Simulation summary

ωB97M-V//ωB97X-D3(BJ) gives the gas-phase ion-pair formation e⁻ + AlMe(CF3) → Al(CF3)⁺ + CH3⁻ + e⁻ (remark: not checked against measurements) a 0 K thermochemical limit for the reaction of 10.28 eV.
CCSD(T)//ωB97X-D3(BJ) predicts that dissociative electron attachment to gas-phase Rh(O2CH) giving Rh⁻ + O2CH (remark: not checked against measurements; an atom's spin-orbit lowering may be too small) has a 0 K thermochemical limit for the reaction of 2.69 eV.
ωB97M-V//ωB97X-D3(BJ) gives electron-impact cracking of As(OH)2 gas to As(OH)⁺ + OH + 2e⁻ (remark: not checked against measurements) a 0 K thermochemical limit for the reaction of 11.86 eV.
CCSD(T)//ωB97X-D3(BJ) predicts that the gas-phase dissociative electron attachment e⁻ + GaMe(NHMe) → GaMe + NHMe⁻ (remark: not checked against measurements) has a 0 K thermochemical limit for the reaction of 1.40 eV.
CCSD(T)//ωB97X-D3(BJ) predicts that the gas-phase dissociative ionization e⁻ + ZrCl(NH2) → ZrCl + NH2⁺ + 2 e⁻ (remark: not checked against measurements; a ground state's spin is unsure) has a 0 K thermochemical limit for the reaction of 15.71 eV.
PBE0-D3(BJ)//ωB97X-D3(BJ) predicts that the gas-phase ion-pair formation e⁻ + GeCl3(NEtMe) → GeCl2(NEtMe)⁺ + Cl⁻ + e⁻ (remark: not checked against measurements) has a 0 K thermochemical limit for the reaction of 7.50 eV.
PBE0-D3(BJ)//ωB97X-D3(BJ) predicts that the gas-phase dissociative ionization e⁻ + IrMeF3 → IrF3 + CH3⁺ + 2 e⁻ (remark: not checked against measurements; a ground state's spin is unsure) has a 0 K thermochemical limit for the reaction of 12.19 eV.
B2GP-PLYP-D3(BJ)//ωB97X-D3(BJ) predicts that the gas-phase electron-impact dissociative ionization GeBrI2 + e⁻ → Br⁺ + GeI2 + 2e⁻ (remark: not checked against measurements) has a 0 K thermochemical limit for the reaction of 13.35 eV.
PBE0-D3(BJ)//ωB97X-D3(BJ) gives the gas-phase dissociative electron attachment e⁻ + AlMe(OH)2 → AlMe(OH)⁻ + OH (remark: not checked against measurements) a 0 K thermochemical limit for the reaction of 4.35 eV.
PBE0-D3(BJ)//ωB97X-D3(BJ) predicts that the gas-phase dissociative electron attachment e⁻ + tBuI → CH3CICH3 + CH3⁻ (parent molecule: tert-butyl iodide) (remark: not checked against measurements) has a 0 K thermochemical limit for the reaction of 3.61 eV.
ωB97M-V//ωB97X-D3(BJ) gives the gas-phase dissociative ionization e⁻ + MoCpCl → MoCl + Cp⁺ + 2 e⁻ (remark: not checked against measurements) a 0 K thermochemical limit for the reaction of 12.15 eV.
ωB97M-V//ωB97X-D3(BJ) predicts that the gas-phase dissociative electron attachment e⁻ + SiPhCl3 → SiPhCl2⁻ + Cl (remark: not checked against measurements) has a 0 K thermochemical limit for the reaction of 2.36 eV.